Simulation summary

Within DFT (PBEsol), tetragonal Co2PtPdSi2 (P4mm) (uniaxial ε_[110] = +2.25%, ε_⊥ = 0) is found to have a lowest q = 0 optical phonon frequency ν_opt (minus sign if imaginary) of 86.81 1/cm.

Ba2CdBi2 (Cmc21) was studied in HSE06 hybrid DFT, where its V/N equals 40.2 Å³ per atom.

trigonal K2ZnSnBi2 (P3m1) was studied in HISS (remark: doubtful: the cell is unstable against strain in DFT), where its elastic tensor component C11 equals 52.13 GPa, its elastic tensor component C12 equals 19.40 GPa, its elastic tensor component C13 equals 7.29 GPa, its elastic tensor component C33 equals 30.91 GPa and its elastic tensor component C44 equals -15.66 GPa.

Within r2SCAN+rVV10, trigonal Co2Ga2Ge (P-3m1) is found to have a DOS within ~0.2 eV of E_F of 0.626 states/eV per atom.

B2 LiPd (under biaxial strain of +2% in the (111) plane) was studied in PET-MAD-S 1.6 (machine-learned potential), where its energy difference ΔE with respect to the unstrained lattice equals 4.585 meV atom⁻¹ and its average in-plane stress (tensile positive) equals 2.800 GPa.

Within PET-OMat-S (machine-learned potential), tetragonal KLiO (P4/nmm) is found to have an elastic tensor component C44 of 23.78 GPa, a Hill-averaged Poisson ratio of 0.205, a longitudinal acoustic velocity (polycrystalline average) of 5.317 km/s, a speed of sound (shear waves, polycrystal) of 3.239 km/s and a Debye temperature from elastic constants of 441.7 K.

Within PET-OMat-S (machine-learned potential), trigonal Cd5HgSe6 (P31m) is found to have an average κ_L at 300 K of 2.435 W/mK, a lattice contribution to the thermal conductivity normal to the c axis at 300 K of 2.340 W/mK, a κ_ph ∥ c at 300 K of 2.625 W/mK and an average κ_L at 300 K (isotopically pure) of 2.453 W/mK.

tetragonal Ti2WNbC4 (P4mm) was studied in HISS, where its V/N equals 10.2 Å³ per atom.

Pb4HgZnTe6 (P3m1) was studied in DFT (PBEsol), where its ΔH_f equals -0.15 eV atom⁻¹.

Within rVV10, trigonal TaWS2Se2 (P3m1) (under biaxial strain of +1% in the (0001) plane) is found to have a DOS within ~0.2 eV of E_F of 0.470 states/eV per atom, an energy difference ΔE with respect to the unstrained lattice of 2.795 meV atom⁻¹ and an average in-plane stress (tensile positive) of 2.163 GPa.

rhombohedral Y2GeS (R-3m) was studied in HSE06 hybrid DFT, where its Debye temperature from elastic constants equals 353.2 K.

Within HSE06 hybrid DFT, monoclinic PbSnTeSe (P2_1/m) ([100], [010] shear strain component = +3.6%) is found to have a calculated lowest direct band-gap energy E_dir of 0.514 eV.

Within DFT (PBEsol), trigonal BiGa2Al3As6 (P3m1) (lattice parameters set to InGa2Al3As6 values) is found to have a lowest q = 0 optical phonon frequency ν_opt (minus sign if imaginary) of -33.72 1/cm.

orthorhombic ordered Ca4NPTe0.5Se0.5 (Amm2) was studied in DFT-LDA, where its effective mass of electrons equals 0.30 m_0.

Within HSE06 hybrid DFT, orthorhombic ordered Ga0.25Al0.25In0.5P0.25As0.75 (Pmm2) is found to have a V/N of 24.9 Å³ per atom.

Within rVV10, trigonal K2ThI6 (P-31m) is found to have a calculated bandgap energy of 2.95 eV.